Simulation summary

Q: What does r²SCAN give for Ag8Al3Ga3 in Pm, No. 6 (ordering with Pm symmetry, 42% of pairs unlike)?
A: The density is 8.141 g/cm³, the mean distance to the nearest neighbour is 2.777 Å, the lattice constant a is 5.080 Å, the lattice constant b is 2.947 Å, the lattice constant c is 15.79 Å and the β of the conventional cell is 95.81 °.

Task: estimate the GGA-PBEsol result for RbAgSiBr6 in P312.
Answer: density 3.827 g/cm³, mean distance to the nearest neighbour 2.568 Å, lattice constant a 6.890 Å, lattice constant c 7.398 Å and mean distance from the Br site to its first shell of neighbours 2.413 Å

Task: estimate the r²SCAN result for Pd7Ge in Fm-3m, No. 225 (under biaxial strain of -1.2% in the (001) plane).
Answer: density 11.46 g/cm³, mean distance to the nearest neighbour 2.728 Å, shortest distance from Ge to its first shell of neighbours 2.728 Å, longest distance from Ge to its first shell of neighbours 2.771 Å and strain normal to the (001) plane 1.915 %

Q: What does GGA-PBEsol give for Lu2SbO2 in I4/mmm, No. 139?
A: The density is 9.261 g/cm³, the mean distance to the nearest neighbour is 2.414 Å, the lattice constant a is 3.742 Å, the lattice constant c is 12.90 Å and the mean distance from the Lu site to its 4 nearest neighbours is 2.168 Å.